Simulation summary

DFT (r2SCAN) gives an V atom inserted into amorphous Ta50Si20N30 (largest interstitial voids as initial sites, relaxed, arithmetic mean over sites) (remark: a learned potential made the glass) a Bader charge of V (at rest) of 0.92 e, a Bader volume of V (at rest) of 10.0 Å³, a magnetic moment of V (at rest) of 0.2 μB and a distance from V to its nearest atom (at rest) of 1.99 Å. r2SCAN+rVV10 predicts that one V atom on free-standing monolayer h-BN with a Stone-Wales defect (where it lands from above) (remark: the atom heals the defect) has a Bader charge of V of 1.42 e, a Hirshfeld moment of V of 1.07 μB, a net spin moment of 1 μB, a shortest V-N distance of 1.86 Å and a shortest V-B distance of 2.00 Å.